At the r²SCAN level, Bi on N's site in MoN (space group Pnma) (rich limits set by the pure elements or spontaneous vacancies, ignoring other compounds) (remark: not checked against measurements; the perfect host can distort, which makes this less sure) shows a dissolution energy of Bi from bulk Bi (Mo-rich) of 10.26 eV and a dissolution energy of Bi from bulk Bi (N-rich) of 11.29 eV.